First-principles data

| Compound | Symmetry | System | Method | Remark | Result |
|---|---|---|---|---|---|
| SrIr2CuGa4 | R-3m | - | BEEF-vdW | doubtful: it includes the strain energy of another functional's geometry | heat of formation -0.36 eV atom⁻¹ |
| Rb2VCl5Br | I4mm, No. 107 | neutral vanadium interstitial, 36-atom cell, from the pure elements | PET-OMat-S (machine-learned potential) | - | ΔEf -1.39 eV |
| Fe3Ni4 (001) | Immm, No. 71 | 8.7 Å film | PBEsol | - | surface energy σ 2.77 J/m^2 |
| TaMo2CN2 | P-6m2 | (11-20) surface, 5.8 Å film | HSE06 | - | computed E_gap 0.00 eV |
| Sc3Pd4Ag | R-3m, No. 166 | point defect Cu_Pd (next to 3 Ag, 6 Pd and 5 Sc), 1 in 16 | WC | doubtful: it includes the strain energy of another functional's geometry | substitution energy E_sub 1.20 eV |
| B1 CdO (001) | - | 7.1 Å film | PBEsol+SOC | doubtful | electron work function 5.00 eV |
| delta-SrSiO3 | - | point defect K_Sr (site 3 of 3), 1 in 6 | DD-r²SCANH | - | computed largest spacing between adjacent energy levels near the Fermi level 5.429 eV; total spin moment ms of the cell 1 μB; max. atomic spin moment ms 0.647 μB |
| SnGeTe2 | Pmc21 | sheet, 1 layer | HSE06 | doubtful | conduction band minimum below the vacuum level 3.07 eV |
| MoMnAs | F-43m | - | PBEsol | - | atomic volume 14.5 Å³ per atom |
| Zr2TiNb3N6 | P3m1, No. 156 | neutral point defect Ti_Nb (site 2 of 3), 48-atom cell, from the pure elements | PBEsol | - | ΔEf -0.84 eV |
| NaScSn2O6 | R3, No. 146 | - | MACE-MPA-0 (machine-learned potential) | - | atomic volume 12.5 Å³ per atom |
| FeIr8 | I4/mmm, No. 139 | - | HSE06 | doubtful: it includes the strain energy of another functional's geometry | heat of formation -0.04 eV atom⁻¹ |
| CaCo3Ga2 | P6/mmm, No. 191 | - | PBEsol | - | electronic DOS in a window of about ±0.4 eV centered on the Fermi energy 1.098 states/eV per atom; electron spin polarization in an energy window around EF -53.94 %; max. atomic spin moment ms 0.835 μB |
| Pt4CuSn | C2/m | - | BEEF-vdW | - | electronic DOS in a window of about ±0.2 eV centered on the Fermi energy 0.487 states/eV per atom |
| Ba5Mg4Ga (101) | P4/mmm, No. 123 | 8.1 Å film | HSEsol+SOC | doubtful: it includes the strain energy of another functional's geometry | surface energy σ 0.48 J/m^2 |
| SrIr4Zn8 | C2/m, No. 12 | neutral point defect Ir_Zn (next to 4 Ir and 6 Zn), 26-atom cell, from the pure elements | PET-OMat-S (machine-learned potential) | - | ΔEf 0.56 eV |